AlIn3As4 (P-43m), P incorporated on the As sublattice, ordered compound, μi set to the pure elements | rev-vdW-DF2 with HSE06 band edges (remark: not checked against measurements) | formation energy with the Fermi level at midgap -0.09 eV | lowest-formation-energy charge state at midgap 0.00 e
cadmoselite (CdSe), Ta incorporated on the Cd sublattice, μi = μi(pure element) for every species | r2SCAN+rVV10 with HSE06 band edges (remark: not checked against measurements) | formation energy with the Fermi level at midgap 1.28 eV | lowest-formation-energy charge state at midgap 2 e